DFT results

crystal, case, theory, remark, average bond length d_avg of surface O coordinated to 3 metal atoms [Å], average Bader charge of 3-fold coordinated surface O [e]
unsupported (0001) slab of corundum-type α-Al2O3 (space group R-3c) containing 6 cation layers, "indices based on a 4.8 × 4.8 × 13.0 Å unit cell, bare surfaces", r2SCAN+rVV10, not checked against measurements, 1.79, -1.65